Computed values

r2SCAN predicts that TaWSi4 (Cmmm, No. 65) (-0.75% [001] uniaxial strain) has a N(E) within ~0.2 eV of E_F of 0.222 states/eV per atom, a total energy per atom referenced to zero strain of 1.148 meV atom⁻¹ and an applied uniaxial stress (σ > 0 for tension) of -3.430 GPa. r2SCAN predicts that Cu4Al3 (C2/m, No. 12) ((001) plane strained biaxially by +2%) has a N(E) within ~0.2 eV of E_F of 0.240 states/eV per atom, a total energy per atom referenced to zero strain of 1.883 meV atom⁻¹ and an average in-plane normal stress (+ tensile, − compressive) of 0.764 GPa. PBE gives Bi2AlFeO6 (Cm, No. 8) (keeping the Bi2RuFeO6 lattice) (remark: doubtful) a N(E) within ~0.2 eV of E_F of 0.161 states/eV per atom and a spin polarization near E_F of -59.38 %. AM05 gives WReO6 (P4/mmm, No. 123) (+3% [001] uniaxial strain) a N(E) within ~0.2 eV of E_F of 0.167 states/eV per atom, a total energy per atom referenced to zero strain of 22.76 meV atom⁻¹ and an applied uniaxial stress (σ > 0 for tension) of 16.96 GPa. TPSS predicts that CsCl-type TiOs has a N(E) within ~0.2 eV of E_F of 0.183 states/eV per atom and a mean magnitude of the group velocity on the Fermi surface of 7.340 10⁵ m/s. r2SCAN gives ErGa3 (Pm-3m, No. 221) (at 15 GPa) a N(E) within ~0.2 eV of E_F of 1.806 states/eV per atom, a mean magnitude of the group velocity on the Fermi surface of 1.573 10⁵ m/s, a spin polarization near E_F of -86.74 % and a largest local magnetic moment (spin contribution) of 2.689 μB. PBE gives Ti2PtZn (P4/mmm, No. 123) a N(E) within ~0.2 eV of E_F of 1.037 states/eV per atom and a mean magnitude of the group velocity on the Fermi surface of 2.779 10⁵ m/s. PBE predicts that ThCr2Si2-type BaCo2As2 has a N(E) within ~0.2 eV of E_F of 0.744 states/eV per atom, a spin polarization near E_F of 30.50 % and a largest local magnetic moment (spin contribution) of 0.493 μB. PBEsol gives WTa (P2_1/m, No. 11) a N(E) within ~0.2 eV of E_F of 0.738 states/eV per atom, a mean magnitude of the group velocity on the Fermi surface of 5.670 10⁵ m/s, a direction-averaged ω_p of 7.542 eV and a direction-averaged ρλ of 6.741 10⁻¹⁶ Ω m². LDA gives LaPb3 (Pm-3m, No. 221) a N(E) within ~0.2 eV of E_F of 0.665 states/eV per atom. PBEsol predicts that MoReSe2Te2 (P3m1, No. 156) has a N(E) within ~0.2 eV of E_F of 0.621 states/eV per atom. rVV10 gives Sn5C4Ge (P3m1) (remark: doubtful) a N(E) within ~0.2 eV of E_F of 0.247 states/eV per atom.